First-principles data

[PW91] Au6CSi2 (P-62m), at 16 gigapascals: density of states within about 0.2 eV of the Fermi energy = 0.398 states/eV per atom
[PW91] Pd (Im-3m): density of states within about 0.2 eV of the Fermi energy = 1.347 states/eV per atom, average electron speed at the Fermi level = 4.463 10⁵ m/s, energy relative to the face-centred cubic (fcc) structure = 33.69 meV/atom
[rev-vdW-DF2] SbB2N3 (Fmm2) (remark: doubtful): density of states within about 0.2 eV of the Fermi energy = 0.157 states/eV per atom
[WC] sudburyite (palladium antimonide) (P63/mmc), input structure in space group P63/mmc: density of states within about 0.2 eV of the Fermi energy = 0.475 states/eV per atom
[DFT (PBE)] Ti3NbN4 (I4/mmm), +1% (110) biaxial strain: density of states within about 0.2 eV of the Fermi energy = 0.455 states/eV per atom, strain energy per atom = 3.037 meV/atom, average in-plane stress (tensile positive) = 5.473 GPa
[DFT (LDA)] GaS (Fm-3m), on the lattice of GaSe: density of states within about 0.2 eV of the Fermi energy = 0.473 states/eV per atom
[DFT (PBE)] HfZr3C2N2 (Cm), +1.5% biaxial strain in the (100) plane, other dimensions held: density of states within about 0.2 eV of the Fermi energy = 0.267 states/eV per atom, strain energy per atom = 9.765 meV/atom, average in-plane stress (tensile positive) = 8.254 GPa
[WC] W3Mo5 (Cmm2), uniaxial [100] strain of +3.6%: density of states within about 0.2 eV of the Fermi energy = 0.638 states/eV per atom
[DFT (PBEsol)] NbAl (P-6m2): density of states within about 0.2 eV of the Fermi energy = 0.693 states/eV per atom, average electron speed at the Fermi level = 4.801 10⁵ m/s
[LDA (VWN)] ScZrRu3Ni3 (P-4m2), uniaxial [110] strain of +1.6%: density of states within about 0.2 eV of the Fermi energy = 1.001 states/eV per atom
[DFT (PBE)] NbWSe4, nanosheet, in-plane ε_xx = ε_yy = +1.5%: density of states within about 0.2 eV of the Fermi energy = 0.536 states/eV per atom, strain energy per atom = 5.321 meV/atom, mean in-plane 2D stress (positive = tensile) = 1.766 N/m
[BLYP] ZrTaTi2Si4 (Pmmm): density of states within about 0.2 eV of the Fermi energy = 0.547 states/eV per atom
[DFT (PBEsol)] Cu5AuSn2 (Amm2), +1% (010) biaxial strain: density of states within about 0.2 eV of the Fermi energy = 0.259 states/eV per atom
[revTPSS] CoCuSi2 (Pmn21): density of states within about 0.2 eV of the Fermi energy = 0.385 states/eV per atom
[DFT (LDA)] SnTaMoSe6 (P3m1): density of states within about 0.2 eV of the Fermi energy = 0.400 states/eV per atom
[DFT (PBEsol)] OsFeSb3As (Pm), uniaxial [010] strain of +3%: density of states within about 0.2 eV of the Fermi energy = 0.456 states/eV per atom, strain energy per atom = 9.786 meV/atom, uniaxial stress (tension positive) = 4.928 GPa
[DFT (PBEsol)] Co3Ni3Cd2N2 (P-4m2): density of states within about 0.2 eV of the Fermi energy = 0.853 states/eV per atom, spin polarization P close to the Fermi level = -52.09 %, largest single-site spin moment (m_max) = 1.031 μ_B, relative energy vs. Pmmm ordering = 6.287 meV/atom
[DFT (PBEsol)] Si3C2 (Cm), ε = +1.6% along [010], all other strain components zero: density of states within about 0.2 eV of the Fermi energy = 0.154 states/eV per atom
[SCAN] C15 ZrZn2 (Fd-3m), at 6 GPa: density of states within about 0.2 eV of the Fermi energy = 1.194 states/eV per atom
[MS2] MoRu (P4/mmm): density of states within about 0.2 eV of the Fermi energy = 1.056 states/eV per atom, average electron speed at the Fermi level = 5.956 10⁵ m/s
[DFT (PBEsol)] alpha-titanium(III) oxide (remark: doubtful): density of states within about 0.2 eV of the Fermi energy = 0.405 states/eV per atom
[DFT (r2SCAN)] Ni6In2BiSb (Pmm2), -0.5% (100) biaxial strain: density of states within about 0.2 eV of the Fermi energy = 0.546 states/eV per atom, strain energy per atom = 0.449 meV/atom, average in-plane stress (tensile positive) = -1.116 GPa
[DFT (r2SCAN)] IrNi2Si6 (P-3m1): density of states within about 0.2 eV of the Fermi energy = 0.262 states/eV per atom
[TPSS] Sn2GePb (Pmm2): density of states within about 0.2 eV of the Fermi energy = 0.137 states/eV per atom
[DFT (PBEsol)] Au3Ag2In2Bi3 (C2/m), +4.5% [100]/[010] shear strain (remark: doubtful: the k-mesh, or the interpolation on it, may be too coarse): density of states within about 0.2 eV of the Fermi energy = 0.417 states/eV per atom
[DFT (PBEsol)] SmCrGe3 (P63/mmc): density of states within about 0.2 eV of the Fermi energy = 2.296 states/eV per atom, spin polarization P close to the Fermi level = 87.78 %, largest single-site spin moment (m_max) = 5.364 μ_B
[rSCAN] Mg2AuGe (F-43m), keeping the Mg2CuGe lattice: density of states within about 0.2 eV of the Fermi energy = 0.478 states/eV per atom, average electron speed at the Fermi level = 8.217 10⁵ m/s
[DFT (PBE)] Nb2S3Se, nanosheet, in-plane ε_xx = ε_yy = +4.8%: density of states within about 0.2 eV of the Fermi energy = 0.874 states/eV per atom, strain energy per atom = 58.52 meV/atom, mean in-plane 2D stress (positive = tensile) = 5.349 N/m
[DFT (PBEsol)] Ta3Hf2C5 (C2/m): density of states within about 0.2 eV of the Fermi energy = 0.269 states/eV per atom
[LDA+SOC] Ni2BiBr (R-3m), at 2 GPa: density of states within about 0.2 eV of the Fermi energy = 0.721 states/eV per atom, average electron speed at the Fermi level = 3.148 10⁵ m/s
[DFT (r2SCAN)] Zr2AlC MAX phase, uniaxial [0001] strain of -1%: density of states within about 0.2 eV of the Fermi energy = 0.315 states/eV per atom, strain energy per atom = 1.172 meV/atom, uniaxial stress (tension positive) = -2.167 GPa
[DFT (PBEsol)] SnN (Fm-3m): density of states within about 0.2 eV of the Fermi energy = 0.456 states/eV per atom, average electron speed at the Fermi level = 8.135 10⁵ m/s, G_VRH = 47.38 GPa, isotropic Young's modulus in the Voigt–Reuss–Hill (VRH) scheme = 128.2 GPa, C11 = 207.4 GPa, C12 = 114.6 GPa